Calculated properties

Within r²SCAN + spin-orbit coupling, positive charge carriers (holes) in monoclinic C₁₄H₁₆N₁₄Zn (C2/m) (remark: The holes are so heavy that they may hop rather than move in bands, which the calculation assumes) is found to have a Seebeck coefficient at 300 K (doping 1e+18 per cm³) of 720 μV/K, a Seebeck coefficient at 300 K (doping 1e+19 per cm³) of 522 μV/K, a Seebeck coefficient at 300 K (doping 1e+20 per cm³) of 322 μV/K and a Seebeck coefficient at 300 K (doping 1e+21 per cm³) of 113 μV/K.

orthorhombic LiHSeO₃ (P2₁2₁2₁) was studied in r2SCAN, where its largest clamped film e31f equals 0.09 C/m² and its largest harvesting figure equals 0.16 GPa.

Within r2SCAN, CaBiO3 (R3) (remark: signs depend on the cell's orientation) is found to have a Pockels coefficient (r22) of -4.83 pm/V, a Pockels coefficient (r11) of -4.56 pm/V, a Pockels coefficient (r33) of 4.32 pm/V, a Pockels coefficient (r13) of 2.24 pm/V, a Pockels coefficient (r51) of 1.49 pm/V and a Pockels coefficient (r41) of -0.20 pm/V.

Within r2SCAN, Y3SbO7 (Cmcm) is found to have a mean phonon frequency (Y) of 181 cm-1, a mean phonon frequency (Sb) of 251 cm-1 and a mean phonon frequency (O) of 429 cm-1.